Simulation summary

Within GGA-PBEsol, wurtzite InN (P63mc) (+1% biaxial strain in the (11-20) plane, other dimensions held) is found to have a softest optical mode frequency at q = 0 (negative if unstable) of 84.20 cm-1. InAu2Sb2 (I4/mmm, No. 139) was studied in GGA-PBEsol, where its density of states within about 0.2 eV of the Fermi energy equals 0.362 states/eV per atom. Within revPBE, NiZrO3 (R3c, No. 161) (remark: doubtful: it includes the strain energy of another functional's geometry) is found to have an E_f of -2.29 eV atom⁻¹. Within GGA-PBEsol, TiWCo4 (F-43m, No. 216) (remark: doubtful: it includes the strain energy of another functional's geometry) is found to have an E_f of -0.14 eV atom⁻¹. Within PBE+U, Pb3Fe2Ge4O14 (P321) is found to have a unit cell dimension a of 8.629 Å and a c lattice constant of 4.960 Å. Within MACE-MPA-0 (machine-learned potential), AlB2-type HfB2 ((0001) plane strained biaxially by +2.4%) is found to have a softest optical mode frequency at q = 0 (negative if unstable) of 363.1 cm-1. Within PET-OMAD-S+D3(BJ) (machine-learned potential), InAl2GaO6 (R3, No. 146) (+3% biaxial strain in (0001), no Poisson relaxation) is found to have an energy relative to the unstrained structure of 27.99 meV/atom and a mean in-plane stress (negative in compression) of 14.65 GPa. Within RPBE, CdBeSSe (P3m1, No. 156) is found to have a K0 of 56 GPa. Within GGA-PBE, Ba3ZrTi2O9 (Amm2) (-3% uniaxial strain along [100], other dimensions held) (remark: doubtful) is found to have an orientationally averaged effective hole mass (harmonic average) of 1.336 m₀ and an energy relative to the unstrained structure of 11.39 meV/atom. Within HSE06@PBE, an isolated sheet of Ga6TeSe2S3 (+0.8% uniaxial strain along the shortest lattice vector) (remark: doubtful) is found to have an EA of 3.88 eV. kappa-Fe3AlC was studied in GGA-PBEsol, where its net spin moment equals 0.58 μB per atom. Within r²SCAN, TiSiC2 (P63mc) (on the lattice of HfSiC2) is found to have a theoretical lowest direct band-gap energy E_dir of 1.286 eV. Within vdW-DF-cx, an isolated sheet of W2S3Se (+4% uniaxial strain along the shortest lattice vector) (remark: doubtful) is found to have an EA of 3.85 eV. Within HSE06@PBE, Zr2O3Se (Pmm2, No. 25) is found to have a theoretical lowest direct band-gap energy E_dir of 2.892 eV. Within GGA-PBE, CrTaN2 (P4/mmm, No. 123) (ferromagnetic (110) sheets with alternating magnetization) is found to have a net spin moment of 0.00 μB per atom. LaMnSi2 (Cmcm, No. 63) ((100) plane strained biaxially by -1%) was studied in GGA-PBEsol, where its maximum first-shell bond length around lanthanum equals 3.304 Å and its lattice strain Δd/d0 of the (100) planes equals 0.891 %. Within HSE06@PBE, an isolated sheet of InSe is found to have a theoretical lowest direct band-gap energy E_dir of 2.468 eV. Within GGA-PBE, BaCaF4 (P4/mmm, No. 123) ((001) plane strained biaxially by +1%) is found to have an electron band mass of 0.60 m₀. Within TPSS, WMoS4 (P-6m2, No. 187) ((0001) plane strained biaxially by -1%) is found to have a theoretical lowest direct band-gap energy E_dir of 1.665 eV. In experiments on unstrained Mo0.5W0.5S2 (alloy, P63/mmc), the smallest direct gap is 1.86 eV (300 K, A exciton transition energy, exciton binding not added). A sheet of ZnO was studied in HSE03, where its ionization potential equals 5.08 eV. Fe4Co3Pt (Im-3m) was studied in PET-OMat-S (machine-learned potential), where its average volume per atom equals 12.3 A^3/atom. Within GGA-PBE, MnFeNi2 (Pmmm, No. 47) ((001) plane strained biaxially by +2%) is found to have a density of states within about 0.4 eV of the Fermi energy of 0.833 states/eV per atom and a highest spin moment of any atom of 3.360 μB. Within RPBE, an isolated sheet of BiSbSe2Te (+2% uniaxial strain along the shortest lattice vector) is found to have an EA of 4.42 eV. Fe2Pt3Co3 (P4mm, No. 99) was studied in PET-OMat-S (machine-learned potential), where its modulus of rigidity (Hill average) equals 87.48 GPa, its E_Hill equals 219.4 GPa, its second-order elastic constant C11 equals 220.8 GPa, its second-order elastic constant C12 equals 107.4 GPa, its second-order elastic constant C13 equals 116.8 GPa and its second-order elastic constant C33 equals 215.7 GPa. BiAlO3 (I4/mcm, No. 140) was studied in GGA-PBE, where its electron band mass equals 0.23 m₀. Al3PAs2 (I-4m2, No. 119) (+1.2% axial strain in the [001] direction) was studied in GFN1-xTB (tight binding), where its average volume per atom equals 21.6 A^3/atom. ReWTe4 (P-6m2, No. 187) was studied in DFT-LDA, where its density of states within about 0.2 eV of the Fermi energy equals 0.571 states/eV per atom. Within r²SCAN+SOC, an isolated sheet of TiTe2 (remark: without LO-TO splitting) is found to have a highest-frequency Γ mode without LO–TO splitting of 268 cm-1. Within PW91, CdIn2GeO6 (P-6m2) is found to have a density of states within about 0.2 eV of the Fermi energy of 0.086 states/eV per atom. Within GGA-PBE, Hf3N2O3 (Cmcm, No. 63) (under 4 GPa) is found to have a unit cell dimension a of 4.022 Å, a lattice constant b of 10.46 Å, a c lattice constant of 10.48 Å, a ρ_calc of 9.210 g/cc, a mean distance to the closest neighbouring atom of 2.079 Å and a d_min(Hf–first shell) of 2.057 Å. zinc-blende GaSb (F-43m) (-1.6% uniaxial strain along [001]) was studied in PBE+D3, where its energy relative to the unstrained structure equals 1.177 meV/atom and its uniaxial normal stress (compression negative) equals -0.821 GPa. Ba2TiSnO6 (Pmm2, No. 25) (+1.6% axial strain in the [001] direction) was studied in GGA-PBEsol (remark: doubtful), where its orientationally averaged effective hole mass (harmonic average) equals 1.133 m₀.